Computed values

## Cu2P (space group Fm-3m)
r²SCAN+rVV10 results
density of electronic states g(E) within roughly 0.2 eV on either side of the Fermi level: 0.378 states/eV per atom
average band velocity magnitude at EF: 7.997 10⁵ m/s
polarization-averaged intraband plasma energy: 7.075 eV
direction-averaged ρλ: 8.186 10⁻¹⁶ Ω m²